DFT results

PET-OMat-S (machine-learned potential) predicts that In2 Ni1 Pd1 (space group P4/mmm) (on the lattice of Mg2PdNi) (remark: without LO-TO splitting) has a highest zone-center phonon of 233 cm-1.